Relaxed structures from a DFT study of the aqueous equilibrium [Zr(C3H3O4)(OH)(H2O)4]²⁺ ⇌ [Zr(C3H2O4)(OH)(H2O)4]⁺ + H⁺; ligand, in any protonation state: malonate

They can include metastable forms and fragments. Learned potentials proposed many of the starting structures.

A dissolved species (3 C, 11 H, 9 O and 1 Zr atoms, charge +1, singlet), relaxed in B3LYP-D4 in a continuum of water:
24
pbc="F F F"
Zr -0.125 -0.165 -0.642
O 0.855 1.447 0.29
C 1.654 1.632 1.301
O 2.172 2.724 1.535
C 1.898 0.445 2.217
C 2.116 -0.885 1.513
O 1.34 -1.154 0.506
O 2.973 -1.673 1.913
H 0.983 0.328 2.826
H 2.732 0.656 2.895
O -1.064 1.815 -1.338
O 0.797 -0.358 -2.322
O -1.639 0.053 1.041
O -0.78 -2.316 -0.323
O -2.075 -0.635 -1.836
H -1.355 -2.751 -0.974
H -2.049 -0.439 -2.787
H 0.863 -0.374 -3.285
H -1.458 1.889 -2.223
H -2.386 -0.56 1.142
H -1.956 0.934 1.302
H -0.487 2.588 -1.214
H -2.902 -0.246 -1.504
H -0.108 -2.955 -0.034

A dissolved species (3 C, 13 H, 10 O and 1 Zr atoms, charge +1, singlet), relaxed in B3LYP-D4 in a continuum of water:
27
pbc="F F F"
Zr -0.014 0.617 0.035
O -1.615 -0.797 -0.16
C -1.81 -1.941 -0.732
O -2.915 -2.493 -0.748
C -0.607 -2.627 -1.362
C 0.348 -1.716 -2.113
O 0.644 -0.581 -1.556
O 0.839 -2.07 -3.187
H -0.029 -3.065 -0.529
H -0.937 -3.445 -2.011
O -1.691 1.135 1.609
O -1.181 1.832 -1.035
O 2.3 0.264 0.478
O 1.366 2.11 -1.173
O 0.307 -0.928 1.725
O 0.718 2.086 1.654
H -2.457 0.562 1.433
H -1.461 0.983 2.541
H -2.144 1.739 -1
H 2.508 -0.642 0.764
H 2.886 0.432 -0.279
H 0.785 2.71 -1.671
H 1.973 2.683 -0.675
H 0.782 -0.661 2.53
H -0.48 -1.414 2.019
H 0.225 2.911 1.793
H 1.661 2.317 1.653

A dissolved species (3 C, 9 H, 8 O and 1 Zr atoms, charge +1, singlet), relaxed in B3LYP-D4 in a continuum of water:
21
pbc="F F F"
Zr 0.336 -0.506 -0.653
O -0.174 1.486 -0.52
C -0.157 2.418 0.398
O -0.362 3.598 0.133
C 0.078 1.972 1.834
C 1.099 0.869 2.074
O 1.144 -0.103 1.2
O 1.814 0.886 3.07
H 0.321 2.841 2.455
H -0.89 1.569 2.186
O 1.887 -0.515 -1.78
O 0.533 -2.696 -0.285
O -0.935 -0.691 -2.49
O -1.663 -1.019 0.28
H -1.891 -0.515 -2.488
H 0.13 -3.162 0.468
H 2.469 -0.759 -2.511
H -2.229 -1.748 -0.026
H -2.252 -0.297 0.56
H -0.595 -0.447 -3.368
H 1.337 -3.181 -0.535

A dissolved species (3 C, 13 H, 10 O and 1 Zr atoms, charge +1, singlet), relaxed in B3LYP-D4 in a continuum of water:
27
pbc="F F F"
Zr -0.667 -1.034 -0.916
O 2.621 1.68 2.531
C 1.527 1.744 1.786
O 0.441 1.346 2.188
C 1.758 2.367 0.434
C 1.389 1.47 -0.742
O 0.971 0.285 -0.465
O 1.492 1.909 -1.897
H 1.119 3.263 0.365
H 2.8 2.695 0.32
O -2.171 -2.397 0.369
O -2.407 -1.005 -1.894
O 0.171 -2.717 -1.484
O -1.538 0.537 0.51
O 0.406 -1.714 1.246
O -0.029 -0.06 -2.89
H 2.411 1.29 3.403
H -2.227 -2.237 1.325
H -3.076 -2.295 0.03
H -2.713 -0.378 -2.565
H 0.622 -3.458 -1.055
H -0.902 0.914 1.17
H -2.38 0.38 0.964
H 0.421 -0.979 1.882
H 0.075 -2.483 1.736
H -0.68 0.148 -3.578
H 0.565 0.731 -2.773

A dissolved species with 12 outer waters (3 C, 35 H, 21 O and 1 Zr atoms, charge +1, singlet), relaxed in B3LYP-D4 in a continuum of water:
60
pbc="F F F"
Zr 0.698 -0.201 0.274
O 1.161 1.255 1.729
C 2.231 1.639 2.345
O 2.499 2.838 2.498
C 3.119 0.554 2.921
C 3.314 -0.674 2.042
O 2.629 -0.759 0.955
O 4.116 -1.557 2.379
H 2.639 0.205 3.853
H 4.1 0.961 3.201
O -0.214 1.724 -0.482
O 1.715 -0.147 -1.46
O -1.024 -0.333 1.649
O 0.624 -2.389 0.611
O -1.042 -0.87 -1.099
H -0.11 -2.964 0.281
H -0.868 -0.846 -2.085
H 1.318 0.062 -2.317
H -0.278 1.83 -1.477
H -1.759 -1.006 1.605
H -1.377 0.474 2.133
H 0.157 2.568 -0.105
H -1.859 -0.341 -0.951
H 1.47 -2.912 0.654
O 3.083 -2.478 -1.95
H 3.1 -2.969 -1.103
H 2.664 -1.612 -1.722
O -0.533 -0.852 -3.703
H -1.303 -1.088 -4.243
H 0.104 -1.614 -3.794
O -0.406 1.916 -3.13
H -1.233 2.339 -3.408
H -0.465 0.992 -3.456
O 0.718 3.986 0.669
H 1.138 4.692 0.154
H 1.383 3.694 1.339
O -1.892 4.11 1.674
H -0.988 4.149 1.291
H -2.506 4.071 0.906
O -2.935 1.11 -0.431
H -3.28 0.826 0.43
H -2.042 1.468 -0.233
O 3.025 -3.609 0.701
H 3.162 -4.511 1.027
H 3.533 -3.015 1.302
O -2.988 -2.142 1.573
H -2.638 -2.801 0.933
H -3.057 -2.615 2.416
O 1.156 -2.961 -3.823
H 0.665 -3.771 -3.616
H 1.85 -2.889 -3.118
O -1.955 1.739 2.973
H -1.957 2.606 2.481
H -2.875 1.597 3.244
O -1.614 -3.485 -0.405
H -1.587 -2.665 -0.944
H -1.716 -4.225 -1.022
O -3.752 3.808 -0.393
H -3.583 2.852 -0.542
H -3.534 4.237 -1.234

A dissolved species with 12 outer waters (3 C, 35 H, 21 O and 1 Zr atoms, charge +1, singlet), relaxed in B3LYP-D4 in a continuum of water:
60
pbc="F F F"
Zr 0.292 -0.223 0.604
O 1.228 1.554 1.224
C 2.136 1.972 2.037
O 2.352 3.18 2.198
C 2.906 0.928 2.821
C 3.133 -0.393 2.102
O 2.171 -0.879 1.399
O 4.217 -0.982 2.242
H 2.288 0.696 3.708
H 3.857 1.339 3.178
O -0.876 1.595 -0.267
O 1.06 -0.535 -1.206
O -1.061 0.215 2.3
O -0.025 -2.251 1.432
O -1.609 -1.028 -0.441
H -0.918 -2.67 1.353
H -1.509 -1.015 -1.435
H 0.532 -0.696 -2.014
H -0.934 1.699 -1.258
H -1.926 -0.275 2.419
H -1.246 1.175 2.528
H -0.558 2.459 0.083
H -2.421 -0.506 -0.246
H 0.66 -2.973 1.278
O -1.006 1.911 -2.922
H -0.126 2.285 -3.205
H -1.68 2.535 -3.232
O -0.105 4.029 0.945
H 0.806 3.92 1.3
H -0.21 4.967 0.728
O -3.449 -0.947 2.437
H -3.273 -1.827 2.039
H -3.743 -0.391 1.687
O 1.66 -4.225 1.018
H 1.53 -4.57 0.122
H 2.619 -3.968 1.061
O 1.443 2.838 -3.522
H 1.714 2.655 -4.435
H 2.048 2.291 -2.956
O -2.539 -3.241 1.111
H -2.595 -2.935 0.189
H -2.778 -4.181 1.102
O 4.265 -3.483 1.156
H 4.778 -4.033 1.768
H 4.271 -2.574 1.554
O -1.548 2.747 2.917
H -2.493 2.942 2.832
H -1.106 3.295 2.225
O -1.035 -0.815 -3.025
H -1.43 -1.301 -3.787
H -1.137 0.149 -3.193
O 2.958 1.315 -1.842
H 3.702 0.865 -2.27
H 2.319 0.595 -1.605
O -3.563 0.811 0.231
H -4.184 1.099 -0.455
H -2.767 1.376 0.129
O -2.105 -2.276 -5.099
H -1.919 -1.906 -5.977
H -3.073 -2.336 -5.062

A dissolved species with 12 outer waters (3 C, 37 H, 22 O and 1 Zr atoms, charge +1, singlet), relaxed in B3LYP-D4 in a continuum of water:
63
pbc="F F F"
Zr -0.179 0.432 -0.378
O -2.062 -0.497 -0.849
C -2.514 -1.483 -1.527
O -3.706 -1.838 -1.451
C -1.557 -2.26 -2.416
C -0.357 -1.493 -2.933
O 0.206 -0.653 -2.135
O 0.086 -1.703 -4.072
H -1.153 -3.076 -1.789
H -2.104 -2.726 -3.244
O -1.593 0.759 1.463
O -1.215 2.056 -0.997
O 2.049 -0.2 -0.114
O 1.295 1.774 -1.674
O -0.156 -1.547 0.745
O 0.834 1.637 1.285
H -2.493 0.439 1.264
H -1.333 0.302 2.304
H -2.191 2.042 -0.87
H 2.335 -0.501 0.762
H 2.481 -0.806 -0.777
H 0.773 2.49 -2.07
H 1.988 2.22 -1.122
H 0.463 -1.571 1.523
H -1.035 -1.862 1.099
H 0.25 2.266 1.737
H 1.648 2.143 1.011
O -0.974 -0.654 3.719
H -1.016 -0.283 4.612
H -0.085 -1.061 3.628
O 1.804 5.44 -0.014
H 1.918 6.032 0.745
H 0.861 5.131 0.035
O 1.388 -3.524 -0.616
H 0.763 -2.853 -0.273
H 2.015 -3.006 -1.162
O -4.004 2.048 -0.571
H -4.285 2.796 -0.023
H -4.193 1.252 -0.029
O 2.445 -4.032 1.871
H 3.411 -4.095 1.827
H 2.147 -3.901 0.934
O -4.318 -0.421 0.855
H -4.269 -0.933 0.009
H -5.214 -0.551 1.202
O -2.434 -2.313 1.975
H -3.149 -1.73 1.645
H -2.111 -1.858 2.779
O 3.182 -1.777 -1.961
H 4.143 -1.882 -1.893
H 3.02 -1.19 -2.743
O 2.405 -0.006 -3.909
H 2.07 0.629 -3.245
H 1.613 -0.551 -4.115
O -0.747 4.495 0.067
H -0.872 3.586 -0.321
H -1.05 4.417 0.984
O 2.84 2.988 0.176
H 3.791 2.929 0.351
H 2.595 3.955 0.152
O 1.466 -1.735 2.896
H 1.897 -2.59 2.622
H 2.186 -1.098 3.013

A dissolved species with 12 outer waters (3 C, 37 H, 22 O and 1 Zr atoms, charge +1, singlet), relaxed in B3LYP-D4 in a continuum of water:
63
pbc="F F F"
Zr -0.033 -0.074 0.157
O -1.942 -1.077 -0.244
C -2.323 -2.073 -0.953
O -3.516 -2.425 -1.035
C -1.269 -2.865 -1.711
C -0.233 -1.996 -2.394
O 0.261 -1.024 -1.71
O 0.122 -2.234 -3.559
H -0.73 -3.473 -0.963
H -1.741 -3.541 -2.431
O -1.4 0.349 1.933
O -1.14 1.484 -0.666
O 2.147 -0.924 0.232
O 1.474 1.31 -0.959
O 0.047 -1.979 1.347
O 1.106 1.003 1.804
H -2.301 -0.047 2.068
H -1.382 1.244 2.338
H -2.098 1.365 -0.575
H 2.177 -1.893 0.067
H 2.662 -0.569 -0.525
H 1.144 1.511 -1.862
H 1.706 2.191 -0.576
H 0.631 -1.892 2.146
H -0.809 -2.386 1.669
H 0.618 1.734 2.266
H 2.043 1.328 1.665
O 1.515 -1.264 3.495
H 2.451 -1.517 3.489
H 1.491 -0.375 3.083
O -0.625 3.93 0.3
H -0.857 3.053 -0.124
H -1.225 4.59 -0.078
O 3.508 2.097 1.559
H 3.167 2.831 1.001
H 4.124 1.613 0.987
O 3.498 -0.892 -2.247
H 4.411 -0.684 -2.492
H 2.936 -0.55 -2.988
O 2.616 -3.308 -1.092
H 3.341 -3.887 -0.812
H 3.039 -2.618 -1.649
O -5.358 -0.99 0.317
H -5.49 -0.145 -0.14
H -4.688 -1.482 -0.23
O 1.77 -0.114 -4.269
H 1.205 -0.907 -4.108
H 1.207 0.623 -3.959
O -0.626 2.824 2.757
H -0.609 3.374 3.554
H -0.695 3.428 1.977
O -2.178 -3.083 2.304
H -2.815 -2.334 2.394
H -2.585 -3.682 1.659
O -3.744 -0.825 2.448
H -4.217 -0.575 3.255
H -4.413 -0.82 1.709
O -0.105 1.838 -3.174
H -0.665 1.764 -2.359
H -0.135 2.773 -3.426
O 2.055 3.827 -0.025
H 1.094 4.038 0.095
H 2.373 4.4 -0.739
